clean (111) surface of rhodium, C atom (bonded to 2 H, O and C; one of 4 alike) of intact adsorbed Si(OEt)4, coverage 1.01 per nm² by r2SCAN ΔSCF on r2SCAN+rVV10 geometries (remark: not checked against measurements) → initial-state part of the C 1s shift (relative to C bonded to 2 H, O and C in gaseous Si(OEt)4, after adding the adsorbate-free surface's work function) 2.09 eV
2H-tungsten diselenide, vanadium incorporated on the W sublattice by DD-RSH-CAM (remark: not converged with the cell's size; this method missed its lab check on levels) → ZPL energy for electron capture by the 0 charge state 1.15 eV, relaxation energy E_rel (electron capture, initial charge 0) 0.01 eV, peak photon energy emitted if electron capture by the 0 charge state is radiative 1.14 eV, full width at half maximum of the emission band at room temperature for electron capture at charge 0 0.05 eV
F⁻ + MoSF3⁺ ion-pair channel of gas-phase MoSF4 under electron impact by ωB97M-V//ωB97X-D3(BJ) (remark: not checked against measurements) → 0 K thermochemical threshold energy 9.62 eV
Hf0.5Zr0.5O2 (polar orthorhombic Pca2₁) doped with La on 6.25% of the cation sublattice and charge-balanced by vacancies on 1.56% of O sites, (001) film at +1% biaxial strain, one quasi-random Hf15Zr15La2O63 cell, lowest unconstrained path found for polarization reversal in 32 formula units by r2SCAN+rVV10 → cell volume per cation at the saddle point 34.87 Å3, theoretical Eg (at the transition state) 3.96 eV